Compound & Symmetry & System & Functional & Remark & Defect formation energy [eV] \\
\hline
In6NP2As3 & P1 & neutral P vacancy (site 1 of 2), 24-atom cell, from the pure elements & mBEEF & doubtful: it includes the strain energy of another functional's geometry & 1.89 \\
rhombohedral Ti₂GaC & R3̄m & neutral titanium-on-gallium antisite defect (TiGa), 28-atom supercell, elemental reference states & HSE06 & doubtful: it includes the strain energy of another functional's geometry & 1.87 \\
monoclinic ScAlN₂ & P2/m & neutral nitrogen vacancy (VN) (site 3 of 4), 24-atom supercell, elemental reference states & PET-OMat-S (machine-learned potential) & - & 3.59 \\
rhombohedral Al₆BP₇ & R3m & neutral aluminum vacancy (VAl) (site 6 of 6), 56-atom supercell, elemental reference states & PBEsol & - & 4.37 \\
monoclinic Ti₅Ta₅W₂ & C2/m & neutral tantalum-on-titanium antisite defect (TaTi) (next to 6 Ta, 4 Ti and 4 W), 36-atom supercell, elemental reference states & r²SCAN & - & -0.13 \\
monoclinic TiNbSi₄ & C2/m & neutral niobium vacancy (VNb), 36-atom supercell, elemental reference states & PBEsol & - & 1.78 \\
trigonal W₃VS₇Te & P3m1 & neutral tungsten vacancy (Vac_W) (site 3 of 3), 36-atom supercell, elemental reference states & vdW-DF-C09 & doubtful: it includes the strain energy of another functional's geometry & 5.89 \\
hexagonal Mg₁₅Sb & P6̄m2 & neutral magnesium vacancy (VMg) (site 5 of 5), 48-atom host supercell, Sb-rich regime & r2SCAN+rVV10 & doubtful: it includes the strain energy of another functional's geometry & 0.76 \\
hexagonal ScZnIn & P6₃mc & neutral scandium vacancy (VSc), 36-atom supercell, elemental reference states & PBEsol & - & 2.74 \\
monoclinic Nb₆Mo₅Pt & C2/m & neutral niobium-on-molybdenum antisite defect (NbMo) (site 3 of 3), 24-atom supercell, elemental reference states & mBEEF & doubtful: it includes the strain energy of another functional's geometry & 0.08 \\
trigonal UPdGa & P31m & neutral gallium vacancy (VGa), 27-atom supercell, elemental reference states & MACE-MPA-0 (machine-learned potential) & - & 2.02 \\
trigonal KBaSb & P31m & neutral barium vacancy (VBa), 27-atom supercell, elemental reference states & MACE-MPA-0 (machine-learned potential) & - & 1.80 \\
InGa2Al3As6 & Pmm2 & neutral As interstitial, 24-atom cell, from the pure elements & SOGGA & - & 2.58 \\
H4CoO2Br2 & C2/m & neutral Co-on-Br antisite, 27-atom cell, from the pure elements & r²SCAN & doubtful: it includes the strain energy of another functional's geometry & 5.73 \\
Ta2PdC & R-3m & neutral Ta vacancy, 28-atom cell, from the pure elements & PBEsol & - & 3.44 \\
Sc5TeSe5 & P-1 & neutral Se vacancy (site 2 of 3), 33-atom cell, from the pure elements & PBEsol & - & 3.89 \\
tetragonal In₅NAs₄ & I4̄ & neutral indium vacancy (VIn) (next to 1 N), 30-atom supercell, elemental reference states & PET-OMat-S (machine-learned potential) & - & 2.97 \\
Sc2Fe3Ir & R-3m & neutral Fe vacancy, 24-atom cell, from the pure elements & PBEsol & - & 2.21 \\
trigonal Cr₃WMo₂C₆ & P3m1 & neutral carbon vacancy (VC) (site 4 of 6), 48-atom supercell, elemental reference states & HSE06 & doubtful: it includes the strain energy of another functional's geometry & 1.97 \\
Sc4InGeC2 & P-6m2 & neutral Ge interstitial, 32-atom cell, from the pure elements & PET-OMat-S (machine-learned potential) & - & 1.43 \\
tetragonal MnAu₅In & P4/mmm & neutral manganese vacancy (VMn), 28-atom supercell, elemental reference states & r²SCAN & - & 0.83 \\
CdZn2S2Te & P3m1 & neutral S vacancy (next to 1 Cd and 3 Zn), 24-atom cell, from the pure elements & LDA & doubtful: it includes the strain energy of another functional's geometry & 3.40 \\
rhombohedral Ga₃Al₄P₆As & R3m & neutral aluminum vacancy (VAl) (site 4 of 4), 42-atom supercell, elemental reference states & WC & doubtful: it includes the strain energy of another functional's geometry & 5.13 \\
rhombohedral Sc₈C₃N & R3̄m & neutral carbon vacancy (VC), 24-atom supercell, elemental reference states & r²SCAN & - & 2.41 \\